Calculated properties

At the r²SCAN level, Y3AgAu2In3 (P-62m) shows an electrons per atom (filled shells, Y 4d) of 2.1, a band centre from the Fermi level (filled shells, Y 4d) of -2.47 eV, an electrons per atom (filled shells, Ag 4d) of 9.7, a band centre from the Fermi level (filled shells, Ag 4d) of -5.67 eV, an electrons per atom (filled shells, Au 5d) of 9.5 and a band centre from the Fermi level (filled shells, Au 5d) of -5.21 eV.

According to r²SCAN+U, Rb2MnCl2F4 (I4/mmm) has an electrons per atom (filled shells, F 2p) of 5.6 and a band centre from the valence band top (filled shells, F 2p) of -2.64 eV.

According to r²SCAN, Cu2Ga5La5 (C2/m, No. 12) has an electrons per atom (filled shells, La 5d) of 2.1, a band centre from the Fermi level (filled shells, La 5d) of -1.74 eV, an electrons per atom (filled shells, La 4f) of 0.1, a band centre from the Fermi level (filled shells, La 4f) of -1.12 eV, an electrons per atom (filled shells, Cu 3d) of 9.7 and a band centre from the Fermi level (filled shells, Cu 3d) of -3.14 eV.

According to r²SCAN, HfNi9Ga2 (P4/mmm) has an electrons per atom (filled shells, Hf 5d) of 3.3, a band centre from the Fermi level (filled shells, Hf 5d) of -3.20 eV, an electrons per atom (filled shells, Ni 3d) of 8.8, a band centre from the Fermi level (filled shells, Ni 3d) of -1.97 eV, an electrons per atom (filled shells, Ga 4s) of 1.3 and a band centre from the Fermi level (filled shells, Ga 4s) of -7.43 eV.

At the r²SCAN level, Ca2Cu4AgGe3 (P-4m2) shows an electrons per atom (filled shells, Ge 4p) of 3.7 and a band centre from the Fermi level (filled shells, Ge 4p) of -2.84 eV.

At the r²SCAN+U level, La3MoO7 (Pmn21) shows an electrons per atom (filled shells, La 5d) of 1.1, a band centre from the valence band top (filled shells, La 5d) of -3.62 eV, an electrons per atom (filled shells, La 4f) of 0.2, a band centre from the valence band top (filled shells, La 4f) of -2.63 eV, an electrons per atom (filled shells, Mo 4d) of 3.5 and a band centre from the valence band top (filled shells, Mo 4d) of -4.82 eV.

According to r²SCAN, BaGa3Zn (I-4m2, No. 119) has an electrons per atom (filled shells, Ba 5p) of 5.9, a band centre from the Fermi level (filled shells, Ba 5p) of -13.39 eV, an electrons per atom (filled shells, Zn 3d) of 10, a band centre from the Fermi level (filled shells, Zn 3d) of -7.35 eV, an electrons per atom (filled shells, Ga 4s) of 1.2 and a band centre from the Fermi level (filled shells, Ga 4s) of -6.32 eV.

At the r²SCAN level, Al3Ge3Hf2 (P-4m2, No. 115) shows an electrons per atom (filled shells, Hf 5d) of 3.4, a band centre from the Fermi level (filled shells, Hf 5d) of -3.21 eV, an electrons per atom (filled shells, Al 3p) of 2.0, a band centre from the Fermi level (filled shells, Al 3p) of -4.87 eV, an electrons per atom (filled shells, Ge 4s) of 1.3 and a band centre from the Fermi level (filled shells, Ge 4s) of -9.09 eV.

According to r²SCAN, Ba2Y(CO3)2F3 (Pbcn) has an electrons per atom (filled shells, O 2p) of 4.8, a band centre from the valence band top (filled shells, O 2p) of -2.81 eV, an electrons per atom (filled shells, F 2p) of 5.7 and a band centre from the valence band top (filled shells, F 2p) of -2.89 eV.

At the r²SCAN level, AuLaNi2 (Pmma, No. 51) shows an electrons per atom (filled shells, Au 5d) of 9.6 and a band centre from the Fermi level (filled shells, Au 5d) of -4.97 eV.

At the r²SCAN level, O12P2SZr2 (Cc, No. 9) shows an electrons per atom (filled shells, Zr 4d) of 1.7, a band centre from the valence band top (filled shells, Zr 4d) of -4.05 eV, an electrons per atom (filled shells, P 3p) of 1.0, a band centre from the valence band top (filled shells, P 3p) of -4.91 eV, an electrons per atom (filled shells, S 3p) of 1.2 and a band centre from the valence band top (filled shells, S 3p) of -6.88 eV.

According to r²SCAN, La2Rh4Sb3 (Cmce) has an electrons per atom (filled shells, La 5d) of 2.2, a band centre from the Fermi level (filled shells, La 5d) of -2.86 eV, an electrons per atom (filled shells, La 4f) of 0.2, a band centre from the Fermi level (filled shells, La 4f) of -2.01 eV, an electrons per atom (filled shells, Rh 4d) of 8.5 and a band centre from the Fermi level (filled shells, Rh 4d) of -2.57 eV.

At the r²SCAN level, LiO5SbSi (C2/c, No. 15) shows an electrons per atom (filled shells, O 2p) of 5.2 and a band centre from the valence band top (filled shells, O 2p) of -2.51 eV.

According to r²SCAN, ScSn2YZn2 (P63/mmc, No. 194) has an electrons per atom (filled shells, Sn 5s) of 1.5, a band centre from the Fermi level (filled shells, Sn 5s) of -8.09 eV, an electrons per atom (filled shells, Sn 5p) of 3.6 and a band centre from the Fermi level (filled shells, Sn 5p) of -2.84 eV.

According to r²SCAN, LiSnRuO4 (Imma) has an electrons per atom (filled shells, O 2p) of 5.0 and a band centre from the Fermi level (filled shells, O 2p) of -4.66 eV.

According to r²SCAN, Sc2Pd4ZnSn (R-3m) has an electrons per atom (filled shells, Sn 5s) of 1.4, a band centre from the Fermi level (filled shells, Sn 5s) of -8.08 eV, an electrons per atom (filled shells, Sn 5p) of 3.2 and a band centre from the Fermi level (filled shells, Sn 5p) of -3.27 eV.

According to r²SCAN+U+rVV10, Cl6KLiMo (Cc, No. 9) has an electrons per atom (filled shells, K 3p) of 6.0, a band centre from the valence band top (filled shells, K 3p) of -11.75 eV, an electrons per atom (filled shells, Mo 4d) of 4.4, an electrons per atom (filled shells, Cl 3p) of 5.5 and a band centre from the valence band top (filled shells, Cl 3p) of -2.05 eV.

At the r²SCAN level, Co4GaGe3 (R3, No. 146) shows an electrons per atom (filled shells, Ge 4s) of 1.4, a band centre from the Fermi level (filled shells, Ge 4s) of -9.61 eV, an electrons per atom (filled shells, Ge 4p) of 2.9 and a band centre from the Fermi level (filled shells, Ge 4p) of -4.92 eV.

At the r²SCAN level, CoCuSnTi (F-43m, No. 216) shows an electrons per atom (filled shells, Ti 3d) of 3.0, a band centre from the valence band top (filled shells, Ti 3d) of -2.10 eV, an electrons per atom (filled shells, Co 3d) of 8.0, a band centre from the valence band top (filled shells, Co 3d) of -1.88 eV, an electrons per atom (filled shells, Cu 3d) of 9.7 and a band centre from the valence band top (filled shells, Cu 3d) of -3.79 eV.

According to r²SCAN, ordered TiIn0.5Ga0.5 (P4/mmm, No. 123) has an electrons per atom (filled shells, Ga 4s) of 1.1, a band centre from the Fermi level (filled shells, Ga 4s) of -6.83 eV, an electrons per atom (filled shells, Ga 4p) of 2.5 and a band centre from the Fermi level (filled shells, Ga 4p) of -3.09 eV.

At the r²SCAN level, Rh2S6SnTl2 (P-31m, No. 162) shows an electrons per atom (filled shells, Tl 6s) of 1.9, a band centre from the valence band top (filled shells, Tl 6s) of -4.72 eV, an electrons per atom (filled shells, Tl 6p) of 0.9, an electrons per atom (filled shells, Rh 4d) of 7.8, a band centre from the valence band top (filled shells, Rh 4d) of -2.37 eV and an electrons per atom (filled shells, Sn 5s) of 1.3.

At the r²SCAN level, Ca2Pd3InGe4 (P-4m2) shows an electrons per atom (filled shells, Ge 4s) of 1.5, a band centre from the Fermi level (filled shells, Ge 4s) of -8.62 eV, an electrons per atom (filled shells, Ge 4p) of 3.1 and a band centre from the Fermi level (filled shells, Ge 4p) of -3.09 eV.

According to r²SCAN, Sr2Pd6PTe (Pmmn) has an electrons per atom (filled shells, Te 5p) of 4.5 and a band centre from the Fermi level (filled shells, Te 5p) of -4.52 eV.

According to r²SCAN, CHfSbZr (P-3m1, No. 164) has an electrons per atom (filled shells, Hf 5d) of 3.0, an electrons per atom (filled shells, Zr 4d) of 3.0, a band centre from the Fermi level (filled shells, Zr 4d) of -2.87 eV, an electrons per atom (filled shells, C 2p) of 3.3, a band centre from the Fermi level (filled shells, C 2p) of -3.53 eV and an electrons per atom (filled shells, Sb 5s) of 1.6.

According to r²SCAN+rVV10, Ba2SnBr (C2/m) has an electrons per atom (filled shells, Ba 5p) of 5.9, a band centre from the Fermi level (filled shells, Ba 5p) of -14.62 eV, an electrons per atom (filled shells, Sn 5s) of 1.7, a band centre from the Fermi level (filled shells, Sn 5s) of -6.82 eV, an electrons per atom (filled shells, Sn 5p) of 4.0 and a band centre from the Fermi level (filled shells, Sn 5p) of -1.42 eV.

According to r²SCAN+rVV10, AgIBr4 (C2/c) has an electrons per atom (filled shells, Ag 4d) of 9.9, a band centre from the valence band top (filled shells, Ag 4d) of -1.90 eV, an electrons per atom (filled shells, I 5p) of 4.2, a band centre from the valence band top (filled shells, I 5p) of -3.80 eV, an electrons per atom (filled shells, Br 4p) of 5.3 and a band centre from the valence band top (filled shells, Br 4p) of -1.91 eV.

According to r²SCAN, BaCrS3 (Cm, No. 8) has an electrons per atom (filled shells, Ba 5p) of 6.0, a band centre from the Fermi level (filled shells, Ba 5p) of -12.50 eV, an electrons per atom (filled shells, Cr 3d) of 4.8, a band centre from the Fermi level (filled shells, Cr 3d) of -2.51 eV, an electrons per atom (filled shells, S 3p) of 4.8 and a band centre from the Fermi level (filled shells, S 3p) of -2.46 eV.

At the r²SCAN level, CdCeO8Pa2 (I-4m2, No. 119) shows an electrons per atom (filled shells, Ce 5d) of 1.3, a band centre from the valence band top (filled shells, Ce 5d) of -2.98 eV, an electrons per atom (filled shells, Ce 4f) of 0.9, a band centre from the valence band top (filled shells, Ce 4f) of -1.34 eV, an electrons per atom (filled shells, Cd 4d) of 10 and a band centre from the valence band top (filled shells, Cd 4d) of -6.27 eV.

At the r²SCAN level, GaGeSiV9 (Pmm2, No. 25) shows an electrons per atom (filled shells, V 3d) of 4.0, a band centre from the Fermi level (filled shells, V 3d) of -1.51 eV, an electrons per atom (filled shells, Ga 4s) of 1.2, a band centre from the Fermi level (filled shells, Ga 4s) of -7.35 eV, an electrons per atom (filled shells, Ga 4p) of 2.7 and a band centre from the Fermi level (filled shells, Ga 4p) of -2.81 eV.

According to r²SCAN, As4HfNi3PdTiZr (Pm, No. 6) has an electrons per atom (filled shells, As 4p) of 3.8 and a band centre from the Fermi level (filled shells, As 4p) of -4.40 eV.

According to r²SCAN, BiO12Tl2W3 (R-3m, No. 166) has an electrons per atom (filled shells, Bi 6p) of 1.1, a band centre from the Fermi level (filled shells, Bi 6p) of -5.12 eV, an electrons per atom (filled shells, W 5d) of 3.0, a band centre from the Fermi level (filled shells, W 5d) of -5.61 eV, an electrons per atom (filled shells, O 2p) of 4.8 and a band centre from the Fermi level (filled shells, O 2p) of -3.75 eV.

According to r²SCAN+rVV10, BiHf (Pmmn, No. 59) has an electrons per atom (filled shells, Hf 5d) of 3.0, a band centre from the Fermi level (filled shells, Hf 5d) of -1.77 eV, an electrons per atom (filled shells, Bi 6s) of 1.8, a band centre from the Fermi level (filled shells, Bi 6s) of -10.83 eV, an electrons per atom (filled shells, Bi 6p) of 3.4 and a band centre from the Fermi level (filled shells, Bi 6p) of -2.65 eV.